VS (space group F-43m) by GGA-PBEsol → heat of formation -0.60 eV atom⁻¹; vs experimental value: VS (phase not stated): formation enthalpy = -188 kJ/mol (298 K)
Ca4ZnCu5Ga2 (space group Amm2) by GGA-PBEsol → heat of formation -0.25 eV atom⁻¹
Rb2LaYTe4 (space group P2/m) by GGA-PBEsol → heat of formation -1.41 eV atom⁻¹
Sn2ZrSe4Te2 (space group P-3m1) by r2SCAN+D3(BJ) → heat of formation -0.68 eV atom⁻¹
CsHg2InTe4 (space group I222) by DFT-LDA (remark: doubtful: it includes the strain energy of another functional's geometry) → heat of formation -0.34 eV atom⁻¹
Mg2AgCl5 (space group Cmcm) by vdW-DF2 → heat of formation -1.77 eV atom⁻¹
CaBeSe2 (space group I-42d) by PET-OMat-S (machine-learned potential) → heat of formation -1.24 eV atom⁻¹
BeZn3Te4 (space group P-4m2) by r²SCAN → heat of formation -0.53 eV atom⁻¹
LiLa2AgO2Te2 (space group P-4m2) by r2SCAN+D4 (remark: doubtful: it includes the strain energy of another functional's geometry) → heat of formation -2.37 eV atom⁻¹
TiAs4 (space group Cmmm) by rVV10 → heat of formation -0.15 eV atom⁻¹
Mg3TeSe2 (space group Immm) by HSE → heat of formation -1.23 eV atom⁻¹
Ru6Pt6CuNi3 (space group Fmm2) by GGA-PBEsol → heat of formation 0.09 eV atom⁻¹
Na2AuCuSe2 (space group C2/m) by GGA-PBEsol → heat of formation -0.51 eV atom⁻¹
AgP2VS6 (space group P2/c) by DFT-LDA (remark: doubtful: it includes the strain energy of another functional's geometry) → heat of formation -0.46 eV atom⁻¹
K2ZrTaO6 (space group Fm-3m) by TM (remark: doubtful: it includes the strain energy of another functional's geometry) → heat of formation -2.67 eV atom⁻¹
Ga2TeS (space group R3m) by rev-vdW-DF2 → heat of formation -0.46 eV atom⁻¹
TaTi2Mo3 (space group I4/mmm) by GGA-PBEsol → heat of formation -0.09 eV atom⁻¹
Sr2HfBiO6 (space group P2_1/c) by r²SCAN (remark: doubtful: it includes the strain energy of another functional's geometry) → heat of formation -2.83 eV atom⁻¹
Fe5Pt4Pd (space group Pmmm) by GGA-PBEsol → heat of formation -0.19 eV atom⁻¹
W2InC (space group P6_3/mmc) by MS-PBEl → heat of formation 0.27 eV atom⁻¹
La2HfO2 (space group I4/mmm) by HSE → heat of formation -1.77 eV atom⁻¹
Ga2Al4As3Bi3 (space group P3m1) by GGA-PBEsol → heat of formation -0.07 eV atom⁻¹
ordered Hg0.75Zn0.25S0.5Te0.5 (space group P3m1) by r²SCAN (remark: doubtful) → heat of formation -0.28 eV atom⁻¹
HgMoF6 (space group Fm-3m) by vdW-DF2 → heat of formation -2.29 eV atom⁻¹